Calculated properties

Calculations on PdGe in P2_13 with r²SCAN yield a density of 9.46 g/cm3, an E_compound − E_competing phases of 153 meV per atom, an E_coh of 4.25 eV per atom and a DOS(E_F) of 0.25 per eV per atom.
Calculations on Cu2KAsS4 in I-42m with r²SCAN yield a density of 3.67 g/cm3 and an E_coh of 3.38 eV per atom.